First-principles data

Task: estimate the PET-OMAD-S (machine-learned potential) result for a neutral Sn$_\text{i}$ center in triclinic SnZnO$_2$ (P-1, #2) (32-atom cell, from the pure elements).
Answer: formation energy 2.10 eV

Task: estimate the hybrid DFT (HSE06) result for a neutral V$_\text{Br}$ center (site 2 of 2) in orthorhombic Cs$_4$AuBr$_3$ (Cmmm, #65) (32-atom cell, from the pure elements).
Answer: formation energy 4.18 eV